{"compound": "VTiZr2N4", "space_group": "P3m1", "method": "RPA@r²SCAN", "ΔEf [eV per atom]": -1.46}